## ScBiS3 in R3c
PET-OMAD-S (machine-learned potential) results
c44: 31.72 GPa
Poisson's ratio νH in the Hill approximation: 0.329
vL (polycrystal): 4.428 km/s
aggregate shear-wave velocity VS: 2.238 km/s
elastic-constant Debye temperature TD: 261.2 K

## CoPdCu2N in P4/mmm
MACE-MPA-0 (machine-learned potential) results
c44: 61.86 GPa
Poisson's ratio νH in the Hill approximation: 0.331
vL (polycrystal): 4.892 km/s
aggregate shear-wave velocity VS: 2.461 km/s
elastic-constant Debye temperature TD: 365.6 K

## BeZnB in F-43m
PBEsol results
c44: 95.14 GPa
Drude ħω_p (rms average over x, y and z): 8.555 eV
orientationally averaged ρλ figure of merit: 6.935 10⁻¹⁶ Ω m²
Poisson's ratio νH in the Hill approximation: 0.233
vL (polycrystal): 7.471 km/s
aggregate shear-wave velocity VS: 4.408 km/s

## Pt5AuIn2 in I4/mmm
PET-OMAD-S (machine-learned potential) results
c44: 74.19 GPa
Poisson's ratio νH in the Hill approximation: 0.365
vL (polycrystal): 3.901 km/s
aggregate shear-wave velocity VS: 1.797 km/s
elastic-constant Debye temperature TD: 238.5 K

## YNiGa in P-6m2
MACE-MPA-0 (machine-learned potential) results
c44: 38.56 GPa
Poisson's ratio νH in the Hill approximation: 0.349
vL (polycrystal): 4.517 km/s
aggregate shear-wave velocity VS: 2.174 km/s
elastic-constant Debye temperature TD: 273.2 K

## InGa2B2P5 in R3m
PET-OMAD-S (machine-learned potential) results
c44: 49.59 GPa
Poisson's ratio νH in the Hill approximation: 0.267
empirically estimated Vickers hardness: 7.852 GPa
vL (polycrystal): 6.295 km/s
aggregate shear-wave velocity VS: 3.551 km/s
elastic-constant Debye temperature TD: 454.3 K

## RuPdNi2Si8 in P4/mmm
PET-OMat-S (machine-learned potential) results
c44: 37.86 GPa
Poisson's ratio νH in the Hill approximation: 0.405
vL (polycrystal): 5.962 km/s
aggregate shear-wave velocity VS: 2.386 km/s
elastic-constant Debye temperature TD: 330.7 K

## ScPt2Pb in Fm-3m
HSE06 results
c44: 44.11 GPa
Poisson's ratio νH in the Hill approximation: 0.448

## HgPAs in R3m
PET-OMat-S (machine-learned potential) results
remark: doubtful: it relaxed to a cell whose proportions differ from the given one's by over 8%
c44: 1.80 GPa
Poisson's ratio νH in the Hill approximation: 0.231

## In7P3AsSb3 in R3m
PET-MAD-S 1.6+D3(BJ) (machine-learned potential) results
c44: 21.73 GPa
Poisson's ratio νH in the Hill approximation: 0.307
empirically estimated Vickers hardness: 3.653 GPa
vL (polycrystal): 4.008 km/s
aggregate shear-wave velocity VS: 2.117 km/s
elastic-constant Debye temperature TD: 228.3 K

## Ba3As2 in P-3m1
PBEsol results
c44: 19.13 GPa
Poisson's ratio νH in the Hill approximation: 0.305
vL (polycrystal): 3.232 km/s
aggregate shear-wave velocity VS: 1.711 km/s
elastic-constant Debye temperature TD: 171.9 K

## CdTlAsSe in R3m
PET-OMat-S+D3(BJ) (machine-learned potential) results
c44: 13.67 GPa
Poisson's ratio νH in the Hill approximation: 0.339
vL (polycrystal): 3.182 km/s
aggregate shear-wave velocity VS: 1.569 km/s
elastic-constant Debye temperature TD: 168.9 K

## LaAuSb in P6_3mc
MACE-MPA-0 (machine-learned potential) results
c44: 28.22 GPa
Poisson's ratio νH in the Hill approximation: 0.291
vL (polycrystal): 3.034 km/s
aggregate shear-wave velocity VS: 1.647 km/s
elastic-constant Debye temperature TD: 180.8 K

## K2NaAg3Sb2 in R-3m
PBEsol results
c44: 7.08 GPa

## La2RhZnC in P4/mmm
PET-MAD-S 1.6 (machine-learned potential) results
c44: 21.50 GPa
Poisson's ratio νH in the Hill approximation: 0.338
vL (polycrystal): 4.425 km/s
aggregate shear-wave velocity VS: 2.191 km/s
elastic-constant Debye temperature TD: 260.6 K

## FePtAl2 in P4/mmm
MACE-MPA-0 (machine-learned potential) results
c44: 111.4 GPa
Poisson's ratio νH in the Hill approximation: 0.326
vL (polycrystal): 5.845 km/s
aggregate shear-wave velocity VS: 2.968 km/s
elastic-constant Debye temperature TD: 422.0 K

## CuGa3As2Te2 in P-4m2
PBEsol results
c44: 40.48 GPa
Poisson's ratio νH in the Hill approximation: 0.282
vL (polycrystal): 4.231 km/s
aggregate shear-wave velocity VS: 2.332 km/s
elastic-constant Debye temperature TD: 265.6 K

## chalcopyrite CuGaSe2 in I-42d, pressurized to 1 GPa
PET-OMAD-S (machine-learned potential) results
c44: 38.37 GPa
Poisson's ratio νH in the Hill approximation: 0.332
vL (polycrystal): 4.356 km/s
aggregate shear-wave velocity VS: 2.184 km/s
elastic-constant Debye temperature TD: 263.6 K
experiment: CuGaSe2 (chalcopyrite, I-42d) at ambient pressure: Debye temperature 262 K (calorimetric, 0 K value, low-temperature specific heat)

## LaCaAuAg in F-43m
HISS results
c44: 22.73 GPa
Poisson's ratio νH in the Hill approximation: 0.319
vL (polycrystal): 3.283 km/s
aggregate shear-wave velocity VS: 1.693 km/s
elastic-constant Debye temperature TD: 189.4 K

## Au2In3Sn in R3m
PET-OMAD-S (machine-learned potential) results
c44: 12.63 GPa
Poisson's ratio νH in the Hill approximation: 0.414
vL (polycrystal): 2.895 km/s
aggregate shear-wave velocity VS: 1.107 km/s
elastic-constant Debye temperature TD: 130.3 K

## BeCu2SnTe4 in I-4
PBEsol results
c44: 34.02 GPa
Poisson's ratio νH in the Hill approximation: 0.302
vL (polycrystal): 3.866 km/s
aggregate shear-wave velocity VS: 2.061 km/s
elastic-constant Debye temperature TD: 230.3 K

## InAl3B2P6 in P3m1
PET-OMat-S (machine-learned potential) results
c44: 41.03 GPa
Poisson's ratio νH in the Hill approximation: 0.276
empirically estimated Vickers hardness: 7.019 GPa
vL (polycrystal): 7.056 km/s
aggregate shear-wave velocity VS: 3.923 km/s
elastic-constant Debye temperature TD: 492.0 K

## Ga5AlP2Sb4 in P3m1
HSE06 results
c44: 34.17 GPa
Poisson's ratio νH in the Hill approximation: 0.243
empirically estimated Vickers hardness: 5.729 GPa
vL (polycrystal): 4.771 km/s
aggregate shear-wave velocity VS: 2.780 km/s
elastic-constant Debye temperature TD: 309.7 K

## InAl2P2As in P3m1
PET-MAD-S 1.6+D3(BJ) (machine-learned potential) results
c44: 33.29 GPa
Poisson's ratio νH in the Hill approximation: 0.275
empirically estimated Vickers hardness: 5.764 GPa
vL (polycrystal): 5.739 km/s
aggregate shear-wave velocity VS: 3.198 km/s
elastic-constant Debye temperature TD: 374.6 K